First-principles data

Within r2SCAN+rVV10, the antipolar Pbca phase of Hf0.5Zr0.5O2 (epitaxial constraint: polar phase (011), biaxial strain 0%, orientation of lowest energy for this phase, 1 SQS, Hf16Zr16O64) is found to have an effective coordination number of Hf of 6.9, a mean bond length of Hf of 2.138 Å, an effective coordination number of Zr of 6.8, a mean bond length of Zr of 2.150 Å, an effective coordination number of O of 3.5 and a mean bond length of O of 2.141 Å.
An In atom (bonded to 6 O at 2.11 to 2.35 Å) (the lower in coupling of 2 such) in am-In2O3 (melt-quench model no. 5, without defects) was studied in HSE06 on r2SCAN geometries (remark: such values missed their lab check, which had only other elements; a learned potential made the glass), where its quadrupole coupling C_Q of ¹¹⁵In equals -129 MHz.
Within PBEsol on r2SCAN geometries, Zr migration by the vacancy mechanism in MoN [Pnma] (on Mo's site, paired with a vacancy of Mo, axes b < c < a) (remark: not checked against measurements; the perfect host can distort, which makes this less sure; a structure wasn't relaxed in its final electronic state) is found to have a solute-vacancy binding energy (positive if they attract) of 0.47 eV.
Within RPBE-D3//r2SCAN+rVV10, ZrCp(NMe2)3 adsorbed on α-cristobalite SiO2(101) with 4.9 F per nm² (coverage 0.61 per nm², reacted: split into ZrC9H17N2F (with F from the surface, unbound) and C2H6N (on Si), 1 Zr-N bond opened) (remark: not checked against measurements; other products may be lower) is found to have a reactive adsorption energy from the gas (negative if exothermic) of -1.29 eV.